Compound  Symmetry  Theory  Magnetic moment [μ_B/atom]
AlW4  #87  r²SCAN  0.0
Ni3FeGaTcO8  R3m  r2SCAN+U  0.3